DFT results

1. SrBiFeZrO6 (R3): r2SCAN (remark: not the ground state) bulk modulus K 127 GPa
2. Ag7Cu (Pmmm): PET-OMAD-S (machine-learned potential) bulk modulus K 118 GPa
3. KPbTa2O6 (Fm-3m): MACE-MPA-0 (machine-learned potential) bulk modulus K 168 GPa
4. Cu2Zn2F7 (C2/m): SevenNet-l3i5 (machine-learned potential) (remark: doubtful: the cell is unstable against strain in DFT) bulk modulus K 28 GPa
5. Sc2ZnSnN4 (Pm): PET-OMAD-S (machine-learned potential) bulk modulus K 138 GPa
6. Ag3Cd (Pm-3m), fixed Ag3In cell: PBEsol bulk modulus K 95 GPa
7. Mg2HgZnTe4 (R3m): PBEsol bulk modulus K 40 GPa
8. ZnIn2SnO6 (R3): MACE-MPA-0 (machine-learned potential) bulk modulus K 140 GPa
9. Zr2Pd2InBi (I-42d): r2SCAN bulk modulus K 118 GPa
10. MoFe3B4 (P-1): MACE-MPA-0 (machine-learned potential) bulk modulus K 244 GPa
11. Fe5GaGe2 (I4/mmm): PET-OMat-S (machine-learned potential) bulk modulus K 162 GPa
12. Zr2In2C (R-3m): PET-OMAD-S (machine-learned potential) bulk modulus K 94 GPa